[rev-vdW-DF2] CH2C(CH2)NCHC adsorbate on Ni-terminated δ-Ni2Si(100) (lattice axes b < a < c) (remark: the surface itself rearranges): q_ads (Bader) = -1.74 e, adsorption-induced work function shift Δφ for a surface area of 1.05 nm² per adsorbate = -0.60 eV, highest harmonic vibrational frequency of the adsorbate = 3126 cm-1
[r²SCAN ΔSCF on r²SCAN+rVV10 geometries] α-cristobalite SiO2(101) with 4.9 single silanols per nm², C atom (in CHCl3MoO2; bonded to H and 2 O) of the adsorbed product of the step O-MoCl4* + HCOOH → O-MoCl3(O2CH)* + HCl (earlier: MoCl5 binds at O-H and loses Cl as HCl), coverage 0.61 per nm² (remark: not checked against measurements; the product may have lower forms): initial-state part of the C 1s shift (relative to C bonded to H and 2 O in gaseous HCOOH) = 1.28 eV
[harmonic transition-state theory on r²SCAN+rVV10//rev-vdW-DF2] reaction CH3NCH2* → CH3NCH* + H* on Si-terminated ZrSi2(021) (axes c < a < b) (remark: the same calculation in rev-vdW-DF2 missed its lab check on barriers): base-10 logarithm of the forward reaction rate constant in s⁻¹ at 200 °C = 5.6, base-10 logarithm of the forward reaction rate constant in s⁻¹ at 300 °C = 7.0, base-10 logarithm of the forward reaction rate constant in s⁻¹ at 400 °C = 8.0, 300 °C reverse rate constant per site at unit coverages, log10(k/s⁻¹) = 2.5, log10 of the fraction of gas-phase collisions with the surface that lead to reaction at 300 °C = 0.0
[transition-state theory on r²SCAN+rVV10] clean TiN (100) facet, WCl5 adsorbed, surface cell area 1.16 nm² (remark: not checked against measurements): molecular desorption activation energy from the local Arrhenius slope at 250 °C = 5.71 eV, log10 of the pre-exponential factor for molecular desorption in s⁻¹ at 250 °C = 19.4, common logarithm of k_des in s⁻¹ for the molecularly adsorbed species leaving intact at 150 °C = -48.6, common logarithm of k_des in s⁻¹ for the molecularly adsorbed species leaving intact at 250 °C = -35.5, common logarithm of k_des in s⁻¹ for the molecularly adsorbed species leaving intact at 350 °C = -26.7, common logarithm of k_des in s⁻¹ for the molecularly adsorbed species leaving intact at 450 °C = -20.4
[rev-vdW-DF2//r²SCAN+rVV10] β-ZrF4(100) bearing one additional ZrF4 unit, reaction ZrCl2* + F* + HCl(g) → ZrCl3* + HF(g) at the added Zr atom (originally bonded to 6 F), 1.54 nm² supercell (remark: not checked against measurements): ΔE of ligand uptake = 0.25 eV
[ωB97M-V//r²SCAN+rVV10] amorphous Si3N4 with 4.3 NH2 and 4.3 NH per 100 Å² of surface, reaction [C7H5O2]* + HfCl4 → Cl* + [C7H5O2]HfCl3 at a full inhibitor layer of benzoic acid (bound by PhCOOH + NH2* → C7H5O2* + NH3; 4.3 per nm²), surface cell area 1.16 nm² (remark: not checked against measurements; a higher saddle may lie on the way; its edge-sharing tetrahedra may be unusually reactive; one patch of a glass that a learned potential made; the slab has a lower form): transition-state energy referenced to the reactants at infinite separation = 2.04 eV, activation barrier from the adsorbed state = 2.52 eV
[ωB97M-V/SMD//B3LYP-D4] Si-C bond breaking in the Si(OH)3-CH2SiH3 model cluster for SiC or SiCO (etch species: HF2⁻, solvent: water), 1 further explicit water, etchant at 1 mol/L, associative path (remark: this method missed its lab check; with so few waters the separated reactants lie too high, so the etchant seems too reactive): reactant complex (RC) electronic energy relative to infinitely separated reactants = -54.8 kJ mol⁻¹, ΔE_elec of TS1 (Si-F formation) vs. separated reactants = -9.5 kJ mol⁻¹, ΔEel(separated reactants → intermediate adduct) = -17.4 kJ mol⁻¹, electronic energy ΔEel of the second TS (H transfer with rupture of the Si–C bond) referenced to the infinitely separated reactants = 80.1 kJ mol⁻¹, ΔEel(separated reactants → product complex) = -131.4 kJ mol⁻¹
[RPBE//r²SCAN+rVV10] wurtzite-type ZnO(0001) after fluorination to 5.6 bridge-bonded F nm⁻² and subsequent adsorption of 0.9 HF nm⁻², 1.08 nm² supercell (remark: a rebuilt layer, which a real surface needn't reach; the polar slab has an unscreened field): surface-modification-induced change in vacuum level relative to the electrostatic potential at the slab center = -0.24 eV
[DFT (LDA)] tetragonal P42/nmc ZrO2 co-doped with Y on 12.5% of cation sites and F on 6.25% of anion sites, fully relaxed Zr28Y4O60F4 supercell, one special quasi-random structure (remark: not checked against measurements): min(apc, bpc, cpc) = 5.073 Å, bpc (apc ≤ bpc ≤ cpc) = 5.077 Å, max(apc, bpc, cpc) = 5.138 Å
[LDA on r²SCAN+rVV10 geometries] unsupported 6-cation-layer Hf0.5Zr0.5O2 (100) slab cleaved from the monoclinic P21/c phase, alternately stacked Hf and Zr planes, 1 × (3 O removed, 2 N put in their place) per side per 27 Å² cell (remark: not checked against measurements): surface energy σ (mean of both faces, relative to the crystal and free NH3 and H2O at 0 K) = 4.73 J/m², energy with respect to the bulk monoclinic (P21/c) phase and isolated NH3 and H2O molecules at 0 K = 1350.5 meV per cation, oxygen-to-nitrogen exchange reaction energy of the bare film with NH3, evolving H2O, per 3 O replaced by 2 N (negative when favoured) = 4.819 eV, vacuum-level difference ΔE_vac between the two sides (absolute value) = 0.01 eV
[rev-vdW-DF2//r²SCAN+rVV10] Cl-covered Si(001)-2×1 with rebonded SB steps, reaction H2(g) + Cl* → H* + HCl(g) (exchange with a surface group; the two bonds swap partners) at a surface Si atom that is rebonded to a step, 4.73 nm² cell (remark: not checked against measurements): activation energy from the adsorbed state = 1.92 eV, apparent barrier referenced to separated reactants = 1.84 eV, reverse barrier height with respect to the products in their adsorbed state = 0.97 eV
[r²SCAN ΔSCF] InGaZnO4 (amorphous), Ga atom (with a share of the trapped electrons; neighbours O at 1.85, 1.90 and 1.93 Å; nearest metal In at 2.91 Å; 3.12 Å from the defect) at an O vacancy holding one H (charge -1; as H on metal; the missing O was bonded to 2 In and 1 Ga; nearest metals In at 1.9 Å, In at 2.5 Å, Ga at 3.1 Å, Ga at 3.7 Å and Ga at 3.8 Å) (remark: not checked against measurements; a learned potential made the glass; it may ionize in a larger cell; metals trap two of the electrons, and in HSE06 such forms are almost never as stable as charge +1; without the cell's charged background, about 0.2 eV higher per unit of positive charge): gallium 2p core-level binding energy minus its mean value in the film without defects = -1.05 eV